DFT results

loss of the CH₃CH(CH₃)NC(CH₃)NC(CH₃)CH₃ ligand from Cu(CH₃CH(CH₃)NC(CH₃)NC(CH₃)CH₃)* to the Cu(111) surface, leaving Cu* was studied in rev-vdW-DF2, where its Cu-N bond length in the transition state (breaking bond) equals 2.67 Å, its transition-state imaginary-mode wavenumber with immobile slab atoms, sign dropped equals 28 cm⁻¹, its q_Bader(ads) at the TS equals -0.57 e and its zero-point vibrational energy correction to the forward reaction barrier equals -0.06 eV.